{"formula": "Ru2I5Br", "sg": "Amm2", "xc": "r2SCAN+rVV10", "states at the Fermi level per eV per atom of its element (Ru 4d)": 0.32, "states at the Fermi level per eV per atom of its element (I 5p)": 0.11, "states at the Fermi level per eV per atom of its element (Br 4p)": 0.057}
{"formula": "TiTa2W", "sg": "Fm-3m", "xc": "r2SCAN", "states at the Fermi level per eV per atom of its element (Ti 3d)": 1.37, "states at the Fermi level per eV per atom of its element (Ta 5d)": 0.84, "states at the Fermi level per eV per atom of its element (W 5d)": 0.59}
{"formula": "Hg2CuTi-type Mn2NiAl", "xc": "r2SCAN", "states at the Fermi level per eV per atom of its element (Mn 3d)": 0.50, "states at the Fermi level per eV per atom of its element (Ni 3d)": 0.50, "states at the Fermi level per eV per atom of its element (Al 3p)": 0.24}
{"formula": "Zn3Ga6Sn", "sg": "Cmc21", "xc": "r2SCAN", "states at the Fermi level per eV per atom of its element (Zn 3d)": 0.011, "states at the Fermi level per eV per atom of its element (Ga 4s)": 0.087, "states at the Fermi level per eV per atom of its element (Ga 4p)": 0.29, "states at the Fermi level per eV per atom of its element (Sn 5s)": 0.061, "states at the Fermi level per eV per atom of its element (Sn 5p)": 0.45}